| Compound | Space group | Functional | Result |
|---|---|---|---|
| Ti₂RuO₇ | No. 14 | r²SCAN+rVV10 | formation energy per atom -2.3 eV/atom |
| Cr₂SnSe₅ | No. 12 | r²SCAN+rVV10 | calculated bandgap energy 0.3 eV |
| Zr₃O (21̄1̄2) surface | No. 162 | r²SCAN | surface energy 1.8 J m⁻² |
| CoAl3O6 | R32 | HSE06 | volume 8 Å³ per atom |
| K2BC3N3 | Fdd2 | AFQMC on cohesion (with the RPA's size correction) | AFQMC atomization energy per atom 5.27 eV/atom; correlation fraction of the cohesive energy (E_coh^corr/E_coh) 35 % |
| AgInZrTe₄ | No. 8 | r²SCAN+rVV10 | volume 32 Å³ per atom |
| GaNbO₂ | No. 6 | r²SCAN | formation energy per atom -2.0 eV/atom |
| VMo (310) surface | No. 221 | PBEsol | surface energy 3.3 J m⁻² |
| L10 FePd | P4/mmm | r²SCAN | formation energy per atom -0.1 eV/atom |
| NiFe₂SiO₆ | No. 2 | r²SCAN+U | site magnetic moment (max.) 3.92 μB; ferromagnetic stabilization energy relative to the lowest competing magnetic order -142 meV per magnetic atom |
| Ba₄IrO₆(O₂) | No. 152 | r²SCAN | shear modulus of elasticity 38 GPa; elastic modulus (E) 101 GPa |
| Co₂Mo₅N₈ | No. 10 | r²SCAN | theoretical density 7.73 g/cc; energy relative to competing phases 16 meV atom⁻¹; atomisation energy per atom 5.50 eV/atom; N(EF) 0.03 per eV per atom |